{"formula": "the aqueous cleavage of the Si-O bond of Si(C(CH3)3)(OH)2-OSiH3 (a cluster model of a low-k film or a silane's monolayer) by HF2⁻", "case": "3 further explicit waters, etchant at 1 mol/L, associative path", "xc": "LC-ωPBE-D3(BJ)/SMD//B3LYP-D4", "remark": "this method missed its lab check", "Gibbs energy of the reactant complex relative to the separated reactants (25 °C) [kJ/mol]": 18.3, "Gibbs energy of the first transition state relative to the separated reactants (Si-F forms, 25 °C) [kJ/mol]": 80.2, "Gibbs energy of the intermediate relative to the separated reactants (adduct, 25 °C) [kJ/mol]": 66.8, "Gibbs energy of the second transition state relative to the separated reactants (Si-O breaks and H transfer, 25 °C) [kJ/mol]": 66.4, "Gibbs energy of the product complex relative to the separated reactants (25 °C) [kJ/mol]": 12.9}